{"formula": "gas-phase ligand-exchange reaction HfH3F + BH3 → HfH4 + BH2F", "xc": "ωB97X-D3(BJ)", "distance between the newly bonded Hf and H atoms in the first product [Å]": 1.85, "MBO(Hf–H) for the new bond in the first product": 0.96, "Hirshfeld charge q(Hf) in the first product [e]": 0.76, "d(B–F) of the new bond in the second product [Å]": 1.32, "Mayer bond order between the newly bonded B and F atoms in the second product": 1.21, "Hirshfeld (stockholder) charge on the second product's B atom [e]": 0.26}